First-principles data

r2SCAN run on Li2Cd3SiAs4 in P-42m, no. 111 finished: density = 5.06 g/cm³, energy above competing phases = 41 meV/atom, cohesive energy = 2.65 eV/atom
r²SCAN+rVV10 run on K2Au in I4/mmm, no. 139 finished: net magnetic moment = 0.00 μB/atom
r²SCAN+rVV10, from the optical spectrum run on L11 PtCu in R-3m, no. 166 finished: plasma energy of the free electrons = 7.22 eV
phonons alone in r²SCAN, at 300 K run on ThCr2Si2-type BaRh2As2 in I4/mmm, no. 139 finished: mean free path of electrons at 300 K in r2SCAN = 4.1 nm
Boltzmann equation in PET-OMat (on a structure that the potential relaxed and DFT didn't) run on AcZnAsO in P4/nmm, temperature: 300 finished: free path beyond which half of the heat is carried at 300 K by the Boltzmann equation in a learned potential = 16.4 nm
r²SCAN+D4 run on TeIBr in P21, no. 4 finished: formation energy = -0.17 eV/atom
r²SCAN with independent particles and HSE06's gap, where absorption reaches 1 per μm run on Ruddlesden-Popper Sr2TiO4 in I4/mmm (remark: by direct transitions alone, 0.32 eV above the indirect gap) finished: photon energy at which absorption reaches 1 per μm = 3.84 eV
r²SCAN, for the best-conducting or the mean polarisation run on NaPt3B2 in P6/mmm, no. 191 finished: energy of the lowest plasmon for the best-conducting or the mean polarisation = 16.26 eV